Computed values

| Formula | System | Method | Remark | Cation interlayer distance d_1,2, counted from the higher-vacuum-level face [Å] | Cation interlayer distance d_2,3, counted from the higher-vacuum-level face [Å] | Cation interlayer distance d_3,4, counted from the higher-vacuum-level face [Å] | Cation interlayer distance d_4,5, counted from the higher-vacuum-level face [Å] | Cation interlayer distance d_5,6, counted from the higher-vacuum-level face [Å] | Cation interlayer distance d_6,7, counted from the higher-vacuum-level face [Å] |
|---|---|---|---|---|---|---|---|---|---|
| substrate-free HfO2 film 7 cation layers thick, cut parallel to the (101) plane of the non-polar Pbcn crystal | indices defined for lattice constants 4.9, 5.7, 5.2 Å, nothing adsorbed | r²SCAN+rVV10 | not checked against measurements | 1.217 | 2.069 | 1.717 | 1.759 | 1.981 | 1.410 |